First-principles data

Task: estimate the r²SCAN result for the Ag-doped (10-12)[1-210] symmetric tilt GB in hcp Ru (Ru-site substitution, d = 1.9 Å from the GB plane, GB area per solute 0.69 nm²) (remark: this method missed its lab check).
Answer: energy change on moving the solute from a substitutional site in bulk Ru to the segregation site -0.18 eV